Computed values

compound, symmetry, system, experiment, functional, remark, surface energy σ [J m⁻²]
In, R-3m, "(10-11) surface, 5.8 Å film", In (I4/mmm): mean surface energy = 0.63 J/m² (generally measured just below the melting point), PW91, doubtful: it includes the strain energy of another functional's geometry, 0.30
GeSiO4, C2221, "(110) surface, 10.0 Å film", -, WC, doubtful: it includes the strain energy of another functional's geometry, 0.94